Computed values

PBE0-D3(BJ) on r²SCAN+rVV10 geometries predicts that the reaction Si-C + HCl → Si-Cl + H-C of one molecule with one Si-C bond in hydrogenated amorphous silicon carbonitride (SiCN:H) with 39% H (modelled as Si36N22C28H54) (at one 1.92 Å bond picked for a low transition state, with the attacked Si bonded to 2 N and 2 C, and the leaving C to 1 H and 3 Si at angles of 93°, 102° and 146° to the bond) (remark: the same calculation in r2SCAN+rVV10 missed its lab check on reaction energies; the glass is a bond-switching model) has a net reaction energy E_rxn (reference: molecule in vacuum and empty glass matrix, negative values favorable) of -1.17 eV.